Calculated properties

gas-phase dissociative ionization e⁻ + SbMe2(iPr) → SbMe2⁺ + iPr + 2 e⁻ by B2GP-PLYP-D3(BJ)//ωB97X-D3(BJ) (remark: not checked against measurements) -> thermochemical onset at 0 K 9.69 eV
tetragonal hafnium oxide, S_O by DD-RSH-CAM (remark: this charge state isn't settled) -> shortest S–O bond length, q = +4 1.57 angstrom, S off-site displacement, q = +4 1.20 angstrom, shortest S–O bond length, q = +2 1.64 angstrom, S off-site displacement, q = +2 0.12 angstrom, shortest S–Hf bond length, q = 0 2.41 angstrom, S off-site displacement, q = 0 0.27 angstrom
clean C54-TiSi2(001) surface, reaction hexyne → C6H9* + H* (by C-H scission; hexyne = 3-hexyne), 1.57 nm² periodic slab model by r2SCAN+rVV10 (remark: this method missed its lab check on barriers; the slab has a lower form) -> apparent activation energy relative to the separated reactants -2.33 eV
gas-phase reaction SiCl3(CH2CH2CH3) + cyclo[NHSiH2NHSiH2] → SiCl2(CH2CH2CH3)(NHSiH2NHSiH2Cl), second reactant: a molecular model of a silazane ring of two Si; surface modeled: silicon nitride by transition-state theory with Eckart tunneling on ωB97M-V//ωB97X-D3(BJ) (remark: not checked against measurements; a structure keeps a stray imaginary mode; part of the path wasn't followed, so the barrier may be higher) -> log₁₀ of the rate coefficient in cm³ molecule⁻¹ s⁻¹ at 100 °C in the high-pressure limit -20.5, log₁₀ of the rate coefficient in cm³ molecule⁻¹ s⁻¹ at 200 °C in the high-pressure limit -19.5, log₁₀ of the rate coefficient in cm³ molecule⁻¹ s⁻¹ at 300 °C in the high-pressure limit -18.9, log₁₀ of the rate coefficient in cm³ molecule⁻¹ s⁻¹ at 400 °C in the high-pressure limit -18.5
amorphous In-Ga-Zn oxide (In:Ga:Zn = 2:2:1), In atom (bonded to 6 O; 2.76 Å from the defect) at interstitial H (charge +1; as a hydroxyl; nearest metals Zn at 2.4 Å, Zn at 2.6 Å, In at 2.7 Å, In at 2.7 Å and In at 2.8 Å) by HSE06 on r2SCAN geometries (remark: such values missed their lab check, which had only other elements; a learned potential made the glass; the sign means little, as η is near 1) -> ¹¹⁵In nuclear quadrupole coupling constant (C_Q) -102 MHz
zinc selenide (ZnSe), Be_Zn, neutral defects at 1e20 cm⁻³ by HSE06 (partly with r2SCAN force constants) + T-matrix and Boltzmann transport (remark: the same calculation in r2SCAN missed its lab check; a lower structure may have been missed; this charge state may not be the stable one) -> lattice thermal conductivity (LTC) at T = 200 K 22.6 W m⁻¹ K⁻¹, lattice thermal conductivity (LTC) at T = 400 K 11.1 W m⁻¹ K⁻¹, lattice thermal conductivity (LTC) at T = 600 K 6.99 W m⁻¹ K⁻¹
RhCp(CO)2 adsorbed on Al/Rh-terminated RhAl(110) by detailed balance with unit sticking on r2SCAN+rVV10//rev-vdW-DF2 (remark: the same calculation in rev-vdW-DF2 missed its lab check on binding energies) -> log10 of the rate constant for desorption in s⁻¹ at 200 °C -12.6, log10 of the rate constant for desorption in s⁻¹ at 300 °C -7.2, log10 of the rate constant for desorption in s⁻¹ at 400 °C -3.5
the reaction CH3CCH* → CH2CCH* + H* on Al-terminated θ-CuAl2(001) by r2SCAN+rVV10//rev-vdW-DF2 (remark: the same calculation in rev-vdW-DF2 missed its lab check) -> Ea from the adsorbed reactant 1.35 eV, Ea,app (from the gas-phase reactant) -1.10 eV
the reaction SiHCl* → SiH* + Cl* on Ni(111) by optB88-vdW//rev-vdW-DF2 (remark: the same calculation in rev-vdW-DF2 missed its lab check) -> Ea from the adsorbed reactant 0.13 eV
gas-phase reaction Al(CH3CH(CH2)CH3)Br2 → Al(CH3)Br2 + CH3CHCH2 by ωB97M-V//PBE0-D3(BJ) (remark: this method missed its lab check on main-group barriers) -> Eyring activation enthalpy at 298 K (single step) 149.0 kJ/mol
the gas-phase dissociative ionization e⁻ + CHCl=CHCl → CHClCH + Cl⁺ + 2 e⁻, parent molecule: (Z)-1,2-dichloroethylene by B2GP-PLYP-D3(BJ)//ωB97X-D3(BJ) (remark: this method's mean absolute error is over its lab check's limit) -> thermochemical onset at 0 K 16.85 eV
reaction Ti(N(CH3)2)2Cl* + AlH(CH3)2Cl* → Ti(N(CH3)2)2(CH3)Cl* + AlH(CH3)Cl* on Al-terminated γ-TiAl(110) by optB88-vdW//rev-vdW-DF2 (remark: the same calculation in rev-vdW-DF2 missed its lab check; a bond is so stretched that an adsorbate may be little more than its pieces; a lower path, on which other bonds change too, may exist; the barrier may be far too high, as the path may not begin at the reactant's lowest pose) -> ETS − EIS, with the reactants adsorbed separately as the initial state 1.34 eV
gas-phase reaction Ti(NEtMe)4 + H2S → Ti(NEtMe)3(SH) + HNEtMe by transition-state theory on r2SCAN-D4//PBE0-D3(BJ) (remark: not checked against measurements; a lower saddle may have been missed; the barrier from the reactants' complex may be much higher) -> log10 k_eff (s⁻¹) per molecule at 100 Pa co-reactant pressure and 200 °C 2.1, log10 k_eff (s⁻¹) per molecule at 100 Pa co-reactant pressure and 300 °C 2.0, log10 k_eff (s⁻¹) per molecule at 100 Pa co-reactant pressure and 400 °C 2.0
hydrolytic Si–N scission by the acid H3O⁺(aq) in a Si(NH2)2F-NHSiH3 cluster representing silicon nitride, plus 6 explicit H2O, etchant conc. 1 M, proceeding associatively on a path other than the lowest found by ωB97M-V/SMD//B3LYP-D4 (remark: this method missed its lab check; ωB97M-V's Si-N barriers are far below those from measured etch rates) -> activation free energy at 25 °C (largest rise from the reactants or any earlier minimum) 33.7 kJ/mol
wurtzite AlN in P63mc, Al on N's site, charge 0, spin 1, about C3v symmetry, nucleus: Al with 3 N at 1.86 to 1.87 Å and 1 Al at 2.32 Å, 2.32 Å from the atom with the most spin, mean of 3 alike by r2SCAN on HSE06 geometries -> ²⁷Al CQ 5.22 MHz, Voronoi spin population of the atom 0.220 electrons
F2 adsorbed on fluorinated α-Al2O3(0001), with 15.3 bridging F per nm², coverage 0.73 per nm², intact by r2SCAN+rVV10 in VASP (remark: not checked against measurements) -> Ead (negative values indicate attraction to the surface) -0.12 eV